Formula & System & Functional & Remark & Transition level above valence band of amorphous In3GaZn2O8 (+1/0) [eV] \\
\hline
Sn on In's site with added H near the interface of amorphous HfO2 on amorphous In3GaZn2O8 & 1.5 Å into the amorphous In3GaZn2O8 from interface 1 & TASK & one site in one model; a metastable level in HSE06; the same calculation in HSE06 missed its lab check & 1.57 \\